| Compound | Symmetry | Theory | Formation energy [eV atom⁻¹] |
|---|---|---|---|
| NaCu3ZrTeSeS2 | Cm | r2SCAN | -0.8 |
| NaIrS2 | P-3m1 | LDA | -0.8 |